{"formula": "orthorhombic Ni2Si", "sg": "Pnma, orthorhombic", "case": "Co_Ni defect, 4c nickel site, first neighbor a silicon atom 2.29 Å away", "xc": "DFT (PBEsol)", "remark": "not checked against measurements", "relative formation energy of Co (most stable site = 0) under extreme Ni-rich conditions, at which a native defect forms at no energy cost [eV]": 0.00, "relative formation energy of Co (most stable site = 0) under extreme Si-rich conditions, at which a native defect forms at no energy cost [eV]": 0.00, "relative formation energy of Co (most stable site = 0) at chemical potentials midway between the two limits [eV]": 0.00}